formula; symmetry; functional; energy of formation [eV/atom]
cadmium cyanamide; I-42d; r2SCAN+rVV10; 0.03
CuGeAsTe; R3m; r2SCAN; -0.06
InSc2Se; P63/mmc; r2SCAN; -1.13
TcZn16Si15O48; P1; PBE0; -2.29
1T-vanadium disulfide; -; r2SCAN+rVV10; -1.04
Ti3Zr12HfBa16O48; I4mm; r2SCANh; -3.58
In5Mg2; C2/c; r2SCAN; -0.05
AlGaFe; Pmmm; r2SCAN; -0.17